First-principles data

Formula	Symmetry	System	Theory	Remark	Result	measured
V₅C₃P₂	R-3m	-	PBEsol	-	mean atomic volume 10 Å3/atom	-
CsFeI₃	P6₃/mmc	ISPIN = 1	HSE06	-	mean atomic volume 38 Å3/atom	-
V₂Fe₂PtNi₃	I4mm	-	PBEsol	-	density ρ 10.36 g/cm³; average nearest-neighbor distance 2.507 Å; lattice parameter a 3.573 Å; length of lattice vector c 14.68 Å; mean distance between the vanadium site and the 12 closest atoms 2.564 Å	-
FeNiP	P-62m	-	BEEF-vdW	-	mean atomic volume 11 Å3/atom	-
CaTiN2O8	P-3	-	MACE-MPA-0 (machine-learned potential)	-	Voigt–Reuss–Hill shear modulus 30.58 GPa; Young's modulus (Voigt–Reuss–Hill average) 80.38 GPa; stiffness matrix element C11 137.8 GPa; stiffness matrix element C12 36.26 GPa; stiffness matrix element C13 48.43 GPa; stiffness matrix element C33 108.5 GPa	-
Ge₆SnS₃Se₄	Cm	-	PBEsol	-	formation energy from the elements -0.3 eV atom⁻¹	-
Ta₄Pd	I4/m	-	PBEsol	-	minimum optical phonon frequency ω_min at the Γ point (imaginary modes negative) 122.2 cm^-1	-
Bi₉Se₄S₂	P-1	-	PET-OMAD-S (machine-learned potential)	-	mean atomic volume 28 Å3/atom	-
LiF₂H	R-3m	-	PBEsol	-	calculated energy gap 8.1 eV	-
Hf5Sb	Cmmm	at 0.5 GPa	r2SCAN	-	density of states within about 0.2 eV of the Fermi energy 0.898 states/eV per atom	-
Ta7Co6	R-3m	-	r2SCAN	-	density of states within about 0.4 eV of the Fermi energy 0.961 states/eV per atom	-
BaPb₃O₄	P-62c	-	PBEsol	-	average electron effective mass 0.32 m₀	-
BaLa₂MgS₅	I4/mcm	-	PET-OMat-S (machine-learned potential)	without LO-TO splitting	ω_max(Γ) 427 cm^-1	-
GaBN₂	P-4m2	-1% [110] uniaxial strain	SCAN+rVV10	-	mean atomic volume 8 Å3/atom	-
Ca4Zr3O10	I4/mmm	at 6 GPa	r²SCAN+rVV10	-	calculated minimum direct band gap 4.030 eV	-
CdGeO₃	R-3c	pressurized to 20 GPa	PBEsol	-	lattice parameter a 5.154 Å; length of lattice vector c 12.49 Å; density ρ 8.082 g/cm³; average nearest-neighbor distance 1.922 Å; minimum first-shell coordination distance d_min of Ge 1.867 Å; first-shell Ge bond distance (max.) 1.867 Å	CdGeO3 (diopside type, C2/c) at ambient pressure: density 5.7 g/cm³ (direct density measurement)
PbSi₅	Fmm2	pressurized to 1 GPa	PBEsol	-	mean atomic volume 24 Å3/atom	-
Zr₁₂AlGaO₂	R-3	(0001)-plane biaxial strain: +0.5%	SevenNet-l3i5 (machine-learned potential)	-	energy difference ΔE with respect to the unstrained lattice 0.497 meV per atom; mean in-plane stress (negative in compression) 0.768 GPa	-
Cu₂InGaSe₂Te₂	C2	-	PBEsol	-	lattice parameter a 8.314 Å; lattice constant b 11.76 Å; length of lattice vector c 5.878 Å; density ρ 5.909 g/cm³; average nearest-neighbor distance 2.479 Å; lattice angle β of the conventional cell 134.9 deg	-
RbYS₂	R-3m	+2.4% [11-20]/[0001] shear strain	GLLB-SC	-	calculated minimum direct band gap 5.133 eV	-
AgInZnSiTe4	I-4	-	PET-MAD-S 1.6 (machine-learned potential)	-	formation energy from the elements -0.2 eV atom⁻¹	-
cubic KTaO₃	-	(110)-plane biaxial strain: +0.5%	r²SCAN-L	-	calculated energy gap 2.3 eV	unstrained KTaO3 (perovskite, Pm-3m): band gap 3.5 eV (approximate)
LaTaN₂O	P3₂21	-	LDA	-	calculated energy gap 1.3 eV	LaTaN2O (phase not stated): optical gap 2.0 eV (powder, diffuse reflectance onset)
C₄H₁₀Se	P2₁	-	PET-OMAD-S+D3(BJ) (machine-learned potential)	-	mean atomic volume 9 Å3/atom	-
Ba2CoZnO2S2	P3m1	-	CHGNet 0.3.0 (machine-learned potential)	-	minimum optical phonon frequency ω_min at the Γ point (imaginary modes negative) 34.57 cm^-1	-
HfV₂Ta₆C₆	Immm	-	AM05	-	calculated energy gap 0.0 eV	-
Cr₇Pt	I4/mmm	-	r2SCAN	doubtful	formation energy from the elements -0.1 eV atom⁻¹	-
Hg₃ZnSe₂Te₂	R3m	-	PET-OMat-S (machine-learned potential)	-	Voigt–Reuss–Hill shear modulus 14.67 GPa; Young's modulus (Voigt–Reuss–Hill average) 39.08 GPa; stiffness matrix element C11 62.37 GPa; stiffness matrix element C12 28.15 GPa; stiffness matrix element C13 24.66 GPa; stiffness matrix element C33 69.02 GPa	-
Y₆AgIn₅	Cmmm	+1.6% [001] uniaxial strain	r2SCAN	-	mean atomic volume 26 Å3/atom	-
Rb₃RhH₆	Fm-3m	pressurized to 3 GPa	r2SCAN	-	lattice parameter a 8.423 Å; density ρ 4.061 g/cm³; average nearest-neighbor distance 2.014 Å	-
InGaAl5P7	R3m	+2% biaxial strain in the (0001) plane, other dimensions held	revPBE0	-	calculated minimum direct band gap 2.899 eV; energy difference ΔE with respect to the unstrained lattice 10.81 meV per atom; mean in-plane stress (negative in compression) 3.877 GPa	-
HgGeBi₂	I-42d	-	MACE-MPA-0 (machine-learned potential)	-	mean atomic volume 37 Å3/atom	-